1. a-InGaZnO₄ model prepared by cooling at 270 K/ps, In atom (bonded to 5 O; 3.23 Å from the defect) at an O vacancy holding two H (charge 0; as two H on metals; the missing O was bonded to 2 In and 2 Ga; nearest metals Ga at 1.8 Å, In at 2.1 Å, Ga at 2.4 Å, In at 2.5 Å and In at 3.6 Å): r2SCAN (remark: not checked against measurements; a learned potential made the glass; with the core hole its sign may differ) initial-state In 1s binding-energy shift (relative to its element's mean in the defect-free film) 0.46 eV, initial-state In 1s binding-energy shift (relative to the same atom without the defect) -0.05 eV